Computed values

When the (10-11) corundum-type divanadium trioxide surface (space group R-3c) (4.0 Å film) is calculated with DFT-r2SCAN, the specific surface energy is 1.67 J m-2.
When the (10-10) ThPtAl surface (space group P-62m) (18.7 Å film) is calculated with r2SCAN+SOC (remark: doubtful: it includes the strain energy of another functional's geometry), the specific surface energy is 1.62 J m-2.
When the (100) La6ZnIn surface (space group I4/mmm) (5.3 Å film) is calculated with SevenNet-l3i5 (machine-learned potential), the specific surface energy is 0.40 J m-2.
We ran DFT-PBEsol on the (0001) face of elemental rhodium (Rh) (space group R-3m) (4.4 Å film) and found that its specific surface energy is 2.34 J m-2.
We ran r2SCAN+D3(BJ)-ATM on the (11-20) face of calcium zinc oxysulfide (CaZnOS) (space group P6_3mc) (3.7 Å film) (remark: doubtful: it includes the strain energy of another functional's geometry) and found that its specific surface energy is 0.83 J m-2.
We ran PET-OMat-S (machine-learned potential) on the (001) CaPd4Ge2 surface (space group P4_2/mnm) (5.8 Å film) and found that its specific surface energy is 1.17 J m-2.
We ran DFT-r2SCAN on the (100) CoAgAl2 surface (space group I-4m2) (7.3 Å film) and found that its specific surface energy is 1.63 J m-2.
When CdO (Fm-3m) is measured, the mean surface energy is 0.5 J/m² (rough surface enthalpy from heat of dissolution of powder, heat of solution calorimetry). When the (11-20) wurtzite cadmium monoxide surface (9.1 Å film) is calculated with SevenNet-l3i5 (machine-learned potential), the specific surface energy is 0.72 J m-2.